When NbSeO₅ in P1 is calculated with r²SCAN and r²SCAN+rVV10 (remark: signs depend on the cell's orientation), the ionic contribution to the electro-optic coefficient r33 is 13.1 pm/V, the ionic contribution to the electro-optic coefficient r53 is 11.3 pm/V, the ionic contribution to the electro-optic coefficient r43 is 8.44 pm/V, the ionic contribution to the electro-optic coefficient r22 is 7.89 pm/V, the ionic contribution to the electro-optic coefficient r32 is 7.49 pm/V and the ionic contribution to the electro-optic coefficient r31 is 7.10 pm/V.

We ran r²SCAN and r²SCAN+rVV10 on BaZnOTe in P6₃mc (remark: signs depend on the cell's orientation) and found that its ionic contribution to the electro-optic coefficient r33 is -2.71 pm/V, its ionic contribution to the electro-optic coefficient r13 is -0.02 pm/V and its ionic contribution to the electro-optic coefficient r51 is -0.13 pm/V.